With r2SCAN meta-GGA, we obtain for MgCdZn2Te4 (I-42m) a mass density of 5.13 g/cm3, a decomposition energy (negative if stable) of 16 meV/atom and a cohesive energy per atom of 2.53 eV per atom.
With DFT (PBEsol), we obtain for Ti4CN (Imma) a mass density of 4.80 g/cm3, a decomposition energy (negative if stable) of 34 meV/atom and a DOS(EF) of 0.84 per eV per atom.